Computed values

Task: estimate the a photovoltaic cell's simulation (drift-diffusion from r2SCAN+rVV10 and HSE06, with an input set by hand) result for Pb1 Sr4 Te5 (I4/m) (light: 638, lifetime: 1, gap: HSE06, bands: semilocal, shift: -0.12) (remark: with an input set by hand).
Answer: cell efficiency under the laser at 638 nm 54.0 %, open-circuit voltage under the laser at 638 nm 1.23 V, short-circuit current per watt under the laser at 638 nm 513 mA/W and fill factor under the laser at 638 nm 85 %

Task: estimate the a photovoltaic cell's simulation (drift-diffusion, with HSE06's gap and AMSET on r2SCAN's bands) result for HgZnS2 (Pna21) (light: 638, lifetime: 1, gap: HSE06, bands: semilocal).
Answer: cell efficiency under the laser at 638 nm 52.4 %, open-circuit voltage under the laser at 638 nm 1.33 V, short-circuit current per watt under the laser at 638 nm 475 mA/W and fill factor under the laser at 638 nm 83 %